{"compound": "ordered Cs0.75Na0.25S", "space_group": "#71", "method": "PBEsol+D3(BJ)", "effective mass of electrons [m0]": 0.46}
{"compound": "CsHgAlP2", "space_group": "C2/m", "method": "DFT (r2SCAN)", "effective mass of electrons [m0]": 0.25}
{"compound": "alpha-GeSe", "system": "+0.75% uniaxial strain along [010]", "method": "rev-vdW-DF2", "effective mass of electrons [m0]": 0.23}
{"compound": "ordered HgSe0.75S0.25", "space_group": "#9", "method": "r2SCAN+D3(BJ)", "effective mass of electrons [m0]": 0.30}
{"compound": "Se2 Si1", "space_group": "#164", "system": "+2.25% biaxial strain in the (0001) plane", "method": "PBEsol+D3(BJ)", "effective mass of electrons [m0]": 0.33}
{"compound": "CaGdPTe", "space_group": "R3m", "method": "HSE12", "effective mass of electrons [m0]": 0.31}
{"compound": "Na2 Se3 Si1", "space_group": "#36", "method": "DFT (PBEsol)", "effective mass of electrons [m0]": 0.29}
{"compound": "Ca1 Ga4 O7", "space_group": "#15", "system": "+1.5% uniaxial strain along [010]", "method": "GLLB-SC", "effective mass of electrons [m0]": 0.42}
{"compound": "PSF3", "space_group": "Pmn21", "method": "HSE06+D3", "effective mass of electrons [m0]": 0.59}
{"compound": "C9H5N", "space_group": "#2", "method": "DFT-LDA", "remark": "doubtful", "effective mass of electrons [m0]": 2.04}
{"compound": "Ag3 S4 Tl1 Zr1", "space_group": "#215", "system": "+1% biaxial strain in the (001) plane, other dimensions held", "method": "DFT (r2SCAN)", "remark": "doubtful", "effective mass of electrons [m0]": 0.54}
{"compound": "Mg1 O2 Sr1", "space_group": "#63", "method": "DFT (PBEsol)", "effective mass of electrons [m0]": 0.35}
{"compound": "ordered Na0.8Li0.2I", "space_group": "#166", "system": "-1% biaxial strain in the (11-20) plane", "method": "DFT (PBEsol)", "effective mass of electrons [m0]": 0.26}
{"compound": "Mo2 Re1 S8 V1", "space_group": "#44", "system": "-1.2% biaxial strain in the (010) plane", "method": "r2SCAN+rVV10", "remark": "doubtful", "effective mass of electrons [m0]": 0.67}
{"compound": "C11H12FIN4O3", "space_group": "#1", "system": "at 2 GPa", "method": "HSE06+D3(BJ)", "remark": "doubtful", "effective mass of electrons [m0]": 1.52}
{"compound": "Ag1 Hg1 I1 S1", "space_group": "#51", "system": "+1.6% biaxial strain in the (001) plane", "method": "hybrid DFT (HSE06)", "effective mass of electrons [m0]": 0.26}
{"compound": "Co2BiAsS2", "space_group": "P21", "system": "on the lattice of Ir2BiAsS2", "method": "hybrid DFT (HSE06)", "effective mass of electrons [m0]": 1.62}
{"compound": "Al1 Ge1 La1 N2 O2", "space_group": "#156", "method": "DFT (r2SCAN)", "effective mass of electrons [m0]": 0.47}
{"compound": "F6 Li2 Si1", "space_group": "#150", "method": "DFT (PBEsol)", "effective mass of electrons [m0]": 0.67}
{"compound": "ordered Ga0.8Al0.2As0.2P0.8", "space_group": "#44", "system": "+2.25% shear strain between [100] and [010]", "method": "DFT (PBEsol)", "remark": "doubtful", "effective mass of electrons [m0]": 0.40}
{"compound": "InSeS", "space_group": "P21/c", "method": "r2SCAN+D3(BJ)", "effective mass of electrons [m0]": 0.46}
{"compound": "calcite-type FeBO3", "space_group": "#167", "system": "+2% uniaxial strain along [0001], other dimensions held", "method": "DFT (PBEsol)", "remark": "doubtful", "effective mass of electrons [m0]": 1.83}
{"compound": "Ca1 Li2 Si1 Te4", "space_group": "#121", "method": "DFT (PBEsol)", "effective mass of electrons [m0]": 0.30}
{"compound": "Ca6W2N6O", "space_group": "R-3", "system": "at 9 GPa", "method": "mTASK", "effective mass of electrons [m0]": 1.29}